Q: What does LAK on r2SCAN geometries give for the nearest metal to an H on metal at interstitial H (charge -1) in amorphous InGaZnO4 of low density (5.24 g/cm³) (remark: such values missed their lab check; a learned potential made the glass; most sites probably have a lower form)?
A: The mean absolute ⁷¹Ga quadrupolar coupling constant C_Q over 10 sites where that atom is Ga is 25.7 MHz, the smallest magnitude of the ⁷¹Ga quadrupole coupling constant C_Q over 10 sites where the metal is Ga is 7.2 MHz, the maximum absolute ⁷¹Ga quadrupolar coupling constant C_Q among 10 sites where that atom is Ga is 46.4 MHz, the 1σ variability of the ⁷¹Ga QCC magnitude (C_Q) among 10 Ga sites is 12.3 MHz, the size of the quadrupole coupling C_Q of ⁷¹Ga (mean over the 5 sites where it's bonded to 3 O and 1 H) is 27.1 MHz and the size of the quadrupole coupling C_Q of ⁷¹Ga (mean over the 5 sites where it's bonded to 4 O and 1 H) is 24.3 MHz.